- Ga7Ge2 in C2/m, No. 12: r²SCAN formation energy 0.04 eV per atom
- Hg2GeBi4 in Pm, No. 6: r2SCAN+rVV10 formation energy 0.04 eV per atom
- In2Pt2Te5 in P3m1, No. 156: r2SCAN+rVV10 formation energy -0.35 eV per atom
- AlFe3Ti2 in P6_3/mmc, No. 194: r²SCAN formation energy -0.31 eV per atom
- TaRe2C in I4/mmm: r²SCAN formation energy -0.25 eV per atom
- V3Sr2O9 in Cc, No. 9: HSE06 formation energy -2.82 eV per atom
- CaC2As2 in P-1, No. 2, nonmagnetic calculation: r²SCAN formation energy -0.46 eV per atom
- TaTiO4 in P-1, No. 2: r2SCAN+U formation energy -3.21 eV per atom